N4W2Zr (Pbcn) (temperature: 300) was studied in Boltzmann equation in PET-MAD, on a structure that the potential relaxed and DFT didn't, where its coherence fraction κ_C/κ_L at room temperature (MLIP, BTE) equals 0.83 %, its 4-phonon scattering normalised by total scattering for heat-transporting modes at room temperature (phonon Boltzmann equation, MLFF) equals 5.2 %, its phonon MFP at 50% of cumulative κ_L at room temperature from the Boltzmann transport equation with an MLIP equals 56.3 nm, its a-axis lattice thermal conductivity at room temperature (BTE, machine-learned potential) equals 9.59 W/(m K), its MLIP-based phonon thermal conductivity in the b direction at room temperature from Boltzmann transport theory equals 25.64 W/(m K) and its phonon thermal conductivity along the c axis at room temperature from the BTE with an ML potential equals 30.56 W/(m K).
Within Boltzmann equation in PET-MAD, on a structure that the potential relaxed and DFT didn't, GaKP2Sn (P6_3mc) (temperature: 300) is found to have a coherence fraction κ_C/κ_L at room temperature (MLIP, BTE) of 1.01 %, a 4-phonon scattering normalised by total scattering for heat-transporting modes at room temperature (phonon Boltzmann equation, MLFF) of 10.2 %, a phonon MFP at 50% of cumulative κ_L at room temperature from the Boltzmann transport equation with an MLIP of 37.0 nm, an a-axis lattice thermal conductivity at room temperature (BTE, machine-learned potential) of 9.38 W/(m K), a MLIP-based phonon thermal conductivity in the b direction at room temperature from Boltzmann transport theory of 9.38 W/(m K) and a phonon thermal conductivity along the c axis at room temperature from the BTE with an ML potential of 2.42 W/(m K).
Within Boltzmann equation in PET-MAD, on a structure that the potential relaxed and DFT didn't, Be3Se4Zn (I-42m) (temperature: 300) is found to have a coherence fraction κ_C/κ_L at room temperature (MLIP, BTE) of 0.39 %, a 4-phonon scattering normalised by total scattering for heat-transporting modes at room temperature (phonon Boltzmann equation, MLFF) of 5.7 %, a phonon MFP at 50% of cumulative κ_L at room temperature from the Boltzmann transport equation with an MLIP of 161.3 nm, an a-axis lattice thermal conductivity at room temperature (BTE, machine-learned potential) of 28.62 W/(m K), a MLIP-based phonon thermal conductivity in the b direction at room temperature from Boltzmann transport theory of 28.62 W/(m K) and a phonon thermal conductivity along the c axis at room temperature from the BTE with an ML potential of 25.02 W/(m K).
Within Boltzmann equation in PET-MAD, on a structure that the potential relaxed and DFT didn't, Al4C4Th (I4/m) (temperature: 300) is found to have a coherence fraction κ_C/κ_L at room temperature (MLIP, BTE) of 1.28 %, a 4-phonon scattering normalised by total scattering for heat-transporting modes at room temperature (phonon Boltzmann equation, MLFF) of 8.3 %, a phonon MFP at 50% of cumulative κ_L at room temperature from the Boltzmann transport equation with an MLIP of 33.1 nm, an a-axis lattice thermal conductivity at room temperature (BTE, machine-learned potential) of 10.40 W/(m K), a MLIP-based phonon thermal conductivity in the b direction at room temperature from Boltzmann transport theory of 10.40 W/(m K) and a phonon thermal conductivity along the c axis at room temperature from the BTE with an ML potential of 23.98 W/(m K).
Within Boltzmann equation in PET-OMat, on a structure that the potential relaxed and DFT didn't, Ba2CaLaMg2N8TaW (P2_1) (temperature: 300) is found to have a coherence fraction κ_C/κ_L at room temperature (MLIP, BTE) of 16.94 %, a 4-phonon scattering normalised by total scattering for heat-transporting modes at room temperature (phonon Boltzmann equation, MLFF) of 6.7 %, a phonon MFP at 50% of cumulative κ_L at room temperature from the Boltzmann transport equation with an MLIP of 21.0 nm, an a-axis lattice thermal conductivity at room temperature (BTE, machine-learned potential) of 1.65 W/(m K), a MLIP-based phonon thermal conductivity in the b direction at room temperature from Boltzmann transport theory of 2.94 W/(m K) and a phonon thermal conductivity along the c axis at room temperature from the BTE with an ML potential of 2.42 W/(m K).
Within Boltzmann equation in PET-MAD, on a structure that the potential relaxed and DFT didn't, AgCu2In3Se2S4 (P-4m2) (temperature: 300) is found to have a coherence fraction κ_C/κ_L at room temperature (MLIP, BTE) of 6.00 %, a 4-phonon scattering normalised by total scattering for heat-transporting modes at room temperature (phonon Boltzmann equation, MLFF) of 20.0 %, a phonon MFP at 50% of cumulative κ_L at room temperature from the Boltzmann transport equation with an MLIP of 20.4 nm, an a-axis lattice thermal conductivity at room temperature (BTE, machine-learned potential) of 2.35 W/(m K), a MLIP-based phonon thermal conductivity in the b direction at room temperature from Boltzmann transport theory of 2.35 W/(m K) and a phonon thermal conductivity along the c axis at room temperature from the BTE with an ML potential of 1.19 W/(m K).
Within Boltzmann equation in PET-MAD, on a structure that the potential relaxed and DFT didn't, BaCu6O4 (Pnc2) (temperature: 300) is found to have a coherence fraction κ_C/κ_L at room temperature (MLIP, BTE) of 49.09 %, a 4-phonon scattering normalised by total scattering for heat-transporting modes at room temperature (phonon Boltzmann equation, MLFF) of 18.5 %, a phonon MFP at 50% of cumulative κ_L at room temperature from the Boltzmann transport equation with an MLIP of 6.8 nm, an a-axis lattice thermal conductivity at room temperature (BTE, machine-learned potential) of 0.69 W/(m K), a MLIP-based phonon thermal conductivity in the b direction at room temperature from Boltzmann transport theory of 0.66 W/(m K) and a phonon thermal conductivity along the c axis at room temperature from the BTE with an ML potential of 0.70 W/(m K).
Within Boltzmann equation in PET-MAD, on a structure that the potential relaxed and DFT didn't, CaO3Pt (R-3) (temperature: 300) is found to have a coherence fraction κ_C/κ_L at room temperature (MLIP, BTE) of 4.57 %, a 4-phonon scattering normalised by total scattering for heat-transporting modes at room temperature (phonon Boltzmann equation, MLFF) of 7.3 %, a phonon MFP at 50% of cumulative κ_L at room temperature from the Boltzmann transport equation with an MLIP of 28.0 nm, an a-axis lattice thermal conductivity at room temperature (BTE, machine-learned potential) of 7.97 W/(m K), a MLIP-based phonon thermal conductivity in the b direction at room temperature from Boltzmann transport theory of 7.97 W/(m K) and a phonon thermal conductivity along the c axis at room temperature from the BTE with an ML potential of 4.83 W/(m K).